{"formula": "SrZrRu2Si2", "sg": "P4mm", "xc": "MACE-MPA-0 (machine-learned potential)", "bulk elastic modulus [GPa]": 93}
{"formula": "ZnSnO3", "sg": "C2/m", "xc": "rigid-ion Morse (force field)", "bulk elastic modulus [GPa]": 143}
{"formula": "Hg3S2Te", "sg": "I4/mmm", "xc": "LDA", "bulk elastic modulus [GPa]": 77}
{"formula": "CdZnTe2", "sg": "P3m1", "xc": "PET-MAD-S 1.6 (machine-learned potential)", "bulk elastic modulus [GPa]": 41}
{"formula": "In3Ga2AlN6", "sg": "Cm", "xc": "PET-OMAD-S (machine-learned potential)", "bulk elastic modulus [GPa]": 155}
{"formula": "Pb3PtS8", "sg": "R-3m", "xc": "PET-MAD-S 1.6 (machine-learned potential)", "bulk elastic modulus [GPa]": 38}
{"formula": "WMnB8", "sg": "P2/m", "xc": "SevenNet-l3i5 (machine-learned potential)", "bulk elastic modulus [GPa]": 244}
{"formula": "CaMnS2", "sg": "I41/amd", "xc": "PBE", "bulk elastic modulus [GPa]": 66}